DFT results

[HSE06 band edges on the r2SCAN+rVV10 line-up] short-circuited bottom SrRuO3(001) (SrO-terminated) / tetragonal P4mm BaTiO3(001) / top Pd(001) capacitor, N = 17 cation planes, TiO2 termination, cubic-perovskite SrRuO3 and fcc Pd strained into registry with the film, abrupt monodomain model, down-polarized (remark: this method missed its lab check; sensitive to spin; a band edge is near the Fermi level in r2SCAN+rVV10, so carriers may spill into the film): n-type Schottky barrier with polarisation pointing away from the interface = 0.90 eV, Φn (P pointing toward the interface) = 0.55 eV, Φp (P pointing away from the interface) = 2.43 eV, hole barrier Φh at the interface with positive bound polarization charge = 2.77 eV
[HSE06 band edges on the r2SCAN+rVV10 line-up] orthorhombic (Pca2_1) HfO2(001) ferroelectric capacitor with Zr(0001) electrodes at zero bias, hcp zirconium constrained to the film's in-plane cell, film 8 cationic layers thick, one domain, sharp interfaces, polarization defined against the cubic fluorite parent (remark: this method missed its lab check; the electrode is strained by up to 7.1%; an electrode reconstructed): n-type Schottky barrier with polarisation pointing away from the interface = 1.50 eV, Φn (P pointing toward the interface) = 1.73 eV, Φp (P pointing away from the interface) = 4.64 eV, hole barrier Φh at the interface with positive bound polarization charge = 4.41 eV
[r2SCAN+rVV10] short-circuited Mo(110)/wurtzite Al0.67Sc0.33N(0001)/Mo(110) capacitor, 8 cation planes thick, ordered alloy with zigzag chains of the rarer cation, bcc Mo strained to fit the film, abrupt single-domain model, with 1/3 H added for each outermost cation at its top interface, polarized toward the top interface (remark: the same calculation in HSE06 missed its lab check): n-type Schottky barrier with polarisation pointing away from the interface = 1.09 eV, Φn (P pointing toward the interface) = 1.39 eV, Φp (P pointing away from the interface) = 2.27 eV, hole barrier Φh at the interface with positive bound polarization charge = 1.97 eV
[LDA on r2SCAN+rVV10 geometries] a shorted capacitor of tetragonal (P4mm) PbZr0.5Ti0.5O3 (001) between Ir-ended IrAl(001) electrodes, 17 cation planes thick, ending in PbO, ordered alloy, CsCl-type IrAl strained to fit the film, abrupt single-domain model (remark: the same calculation in HSE06 missed its lab check; the electrode is strained by up to 5.7%): n-type Schottky barrier with polarisation pointing away from the interface = 0.97 eV, Φn (P pointing toward the interface) = 0.98 eV, Φp (P pointing away from the interface) = 1.37 eV, hole barrier Φh at the interface with positive bound polarization charge = 1.35 eV
[PBEsol on r2SCAN+rVV10 geometries] shorted capacitor of wurtzite Al0.67Sc0.33N (0001) on Mo(110) and under Ti-ended TiN(111), 8 cation planes thick, ordered alloy with zigzag chains of the rarer cation, bcc Mo and rock-salt TiN strained to fit the film, abrupt single-domain model, polarized away from the top interface (remark: the same calculation in HSE06 missed its lab check; the top electrode is strained by up to 5.6%): n-type Schottky barrier with polarisation pointing away from the interface = 0.51 eV, Φn (P pointing toward the interface) = 1.19 eV, Φp (P pointing away from the interface) = 2.36 eV, hole barrier Φh at the interface with positive bound polarization charge = 1.68 eV
[TASK on r2SCAN+rVV10 geometries] a shorted capacitor of polar (Pca21) Hf0.5Zr0.5O2 (001) between N-ended TiN(111) electrodes, 8 cation planes thick, ordered alloy, rock-salt TiN strained to fit the film, abrupt single-domain model, polarization counted from cubic fluorite, with 1/2 O added for each outermost cation at its top interface, polarized toward the top interface (remark: the same calculation in HSE06 missed its lab check; an electrode reconstructed): n-type Schottky barrier with polarisation pointing away from the interface = 2.66 eV, Φn (P pointing toward the interface) = 3.12 eV, Φp (P pointing away from the interface) = 2.68 eV, hole barrier Φh at the interface with positive bound polarization charge = 2.22 eV
[RPBE on r2SCAN+rVV10 geometries] Pt(111)/Pca2_1-Hf0.5Zr0.5O2(111)/Pt(111) junction in short circuit, 6 cation planes thick, ordered alloy, fcc Pt strained to fit the film, abrupt single-domain model, polarization counted from cubic fluorite, with 1/2 H added for each outermost cation at its top interface, polarized away from the top interface (remark: the same calculation in HSE06 missed its lab check): n-type Schottky barrier with polarisation pointing away from the interface = 1.86 eV, Φn (P pointing toward the interface) = 2.10 eV, Φp (P pointing away from the interface) = 2.26 eV, hole barrier Φh at the interface with positive bound polarization charge = 2.02 eV
[r2SCAN+rVV10] Ir(111)/Pca2_1-Hf0.5Zr0.5O2(111)/Ir(111) junction in short circuit, 6 cation planes thick, ordered alloy, fcc Ir strained to fit the film, abrupt single-domain model, polarization counted from cubic fluorite, with 1 O removed for each outermost cation at its top interface, polarized toward the top interface (remark: the same calculation in HSE06 missed its lab check): n-type Schottky barrier with polarisation pointing away from the interface = 1.99 eV, Φn (P pointing toward the interface) = 1.33 eV, Φp (P pointing away from the interface) = 2.56 eV, hole barrier Φh at the interface with positive bound polarization charge = 3.22 eV
[TASK on r2SCAN+rVV10 geometries] orthorhombic (Pca2_1) HfO2(001) ferroelectric capacitor with Mo(110) electrodes at zero bias, 8 cation planes thick, bcc Mo strained to fit the film, abrupt single-domain model, polarization counted from cubic fluorite, with 1 O removed for each outermost cation at its top interface, polarized away from the top interface (remark: the same calculation in HSE06 missed its lab check): n-type Schottky barrier with polarisation pointing away from the interface = 2.09 eV, Φn (P pointing toward the interface) = 2.88 eV, Φp (P pointing away from the interface) = 3.79 eV, hole barrier Φh at the interface with positive bound polarization charge = 3.00 eV
[PBEsol on r2SCAN+rVV10 geometries] short-circuited bottom SrRuO3(001) (SrO-terminated) / tetragonal P4mm BaTiO3(001) / top Ir(001) capacitor, 17-cation-plane film with TiO2 terminations, cubic-perovskite SrRuO3 and fcc Ir matched to the film in-plane lattice, sharp interfaces, single domain, P pointing toward the bottom interface after spontaneously switching from the opposite state (remark: the same calculation in HSE06 missed its lab check; sensitive to spin; a band edge is near the Fermi level in r2SCAN+rVV10, so carriers may spill into the film): n-type Schottky barrier with polarisation pointing away from the interface = 0.31 eV, Φn (P pointing toward the interface) = 0.01 eV, Φp (P pointing away from the interface) = 1.51 eV, hole barrier Φh at the interface with positive bound polarization charge = 1.81 eV
[PBEsol on r2SCAN+rVV10 geometries] short-circuited MoSi2(110)/wurtzite Al0.86Sc0.14N(0001)/MoSi2(110) capacitor, 8 cation planes thick, ordered alloy with zigzag chains of the rarer cation, tetragonal MoSi2 strained to fit the film, abrupt single-domain model (remark: the same calculation in HSE06 missed its lab check; the electrode is strained by up to 7.5%; an electrode reconstructed): n-type Schottky barrier with polarisation pointing away from the interface = 1.50 eV, Φn (P pointing toward the interface) = 1.75 eV, Φp (P pointing away from the interface) = 1.98 eV, hole barrier Φh at the interface with positive bound polarization charge = 1.73 eV
[RPBE on r2SCAN+rVV10 geometries] (0001)-oriented wurtzite ZnO between short-circuited carbon-terminated TaC(111) electrodes, single-domain film of 8 cation layers, sharp interfaces, rocksalt TaC electrodes strained to the film lattice (remark: the same calculation in HSE06 missed its lab check; carriers spilled into the film in r2SCAN+rVV10, so barriers and fields reflect a pinned band edge, not the interface): n-type Schottky barrier with polarisation pointing away from the interface = -1.21 eV, Φn (P pointing toward the interface) = 0.44 eV, Φp (P pointing away from the interface) = 2.12 eV, hole barrier Φh at the interface with positive bound polarization charge = 0.47 eV
[RPBE on r2SCAN+rVV10 geometries] orthorhombic (Pca2_1) ZrO2(001) ferroelectric capacitor with Mo(110) electrodes at zero bias, 8 cation planes thick, bcc Mo strained to fit the film, abrupt single-domain model, polarization counted from cubic fluorite, with 1/2 O added for each outermost cation at its top interface, polarized away from the top interface (remark: the same calculation in HSE06 missed its lab check): n-type Schottky barrier with polarisation pointing away from the interface = 1.09 eV, Φn (P pointing toward the interface) = 1.29 eV, Φp (P pointing away from the interface) = 2.85 eV, hole barrier Φh at the interface with positive bound polarization charge = 2.65 eV
[RPBE on r2SCAN+rVV10 geometries] short-circuited Pt(111)/wurtzite Al0.67Sc0.33N(0001)/Pt(111) capacitor, t = 8 cation planes, chain-ordered alloy with zigzag chains of the less abundant cation, fcc Pt lattice-matched to the film by strain, abrupt single-domain model, 1 ML Ru replacing the outermost electrode plane at the top interface, P away from the top interface (remark: the same calculation in HSE06 missed its lab check; an electrode reconstructed): n-type Schottky barrier with polarisation pointing away from the interface = 1.42 eV, Φn (P pointing toward the interface) = 2.01 eV, Φp (P pointing away from the interface) = 1.60 eV, hole barrier Φh at the interface with positive bound polarization charge = 1.01 eV
[RPBE on r2SCAN+rVV10 geometries] shorted metal-ferroelectric-metal structure of Pca2_1 Hf0.5Zr0.5O2(001) with Ta-terminated TaN(111) as top and bottom electrodes, 8 cation layers, ordered alloy, rock-salt TaN pseudomorphic to the film, abrupt, single domain, P = 0 for cubic fluorite, 1/2 O vacancy per outermost top-interface cation, P pointing at the top interface (remark: the same calculation in HSE06 missed its lab check; an electrode reconstructed): n-type Schottky barrier with polarisation pointing away from the interface = 0.84 eV, Φn (P pointing toward the interface) = 0.50 eV, Φp (P pointing away from the interface) = 3.31 eV, hole barrier Φh at the interface with positive bound polarization charge = 3.65 eV
[RPBE on r2SCAN+rVV10 geometries] shorted MIM structure with ruthenium-terminated RuAl(001) plates and a (001)-oriented P4mm KNbO3 insulator, N = 16 cation planes, terminations NbO2 (bottom) and KO (top), RuAl electrodes, CsCl structure, in-plane lattice set by the film, sharp interfaces, single domain, P toward the top interface (remark: the same calculation in HSE06 missed its lab check; the electrode is strained by up to 5.8%; sensitive to the k-mesh; carriers spilled into the film in r2SCAN+rVV10, so barriers and fields reflect a pinned band edge, not the interface): n-type Schottky barrier with polarisation pointing away from the interface = 0.36 eV, Φn (P pointing toward the interface) = -0.30 eV, Φp (P pointing away from the interface) = 1.28 eV, hole barrier Φh at the interface with positive bound polarization charge = 1.93 eV
[HSE06 band edges on the r2SCAN+rVV10 line-up] orthorhombic (Pca2_1) HfO2(001) ferroelectric capacitor with W(110) electrodes at zero bias, 8 cation planes thick, bcc W strained to fit the film, abrupt single-domain model, polarization counted from cubic fluorite, with 1 O added for each outermost cation at its top interface, polarized toward the top interface (remark: this method missed its lab check): n-type Schottky barrier with polarisation pointing away from the interface = 2.19 eV, Φn (P pointing toward the interface) = 2.20 eV, Φp (P pointing away from the interface) = 3.92 eV, hole barrier Φh at the interface with positive bound polarization charge = 3.92 eV
[RPBE on r2SCAN+rVV10 geometries] (0001)-oriented wurtzite Zn0.67Mg0.33O between short-circuited nitrogen-terminated VN(111) electrodes, 8 cation layers, ordered alloy whose minority cations form zigzag chains, rocksalt VN pseudomorphic to the film, single ferroelectric domain, abrupt junctions (remark: the same calculation in HSE06 missed its lab check; an electrode reconstructed; a band edge may be pinned at the Fermi level): n-type Schottky barrier with polarisation pointing away from the interface = 0.25 eV, Φn (P pointing toward the interface) = 0.65 eV, Φp (P pointing away from the interface) = 1.58 eV, hole barrier Φh at the interface with positive bound polarization charge = 1.18 eV
[r2SCAN+rVV10] a shorted capacitor of polar (Pca21) HfO2 (111) between Ni(111) electrodes, 6 cation planes thick, fcc Ni strained to fit the film, abrupt single-domain model, polarization counted from cubic fluorite (remark: the same calculation in HSE06 missed its lab check): n-type Schottky barrier with polarisation pointing away from the interface = 1.89 eV, Φn (P pointing toward the interface) = 1.97 eV, Φp (P pointing away from the interface) = 3.05 eV, hole barrier Φh at the interface with positive bound polarization charge = 2.97 eV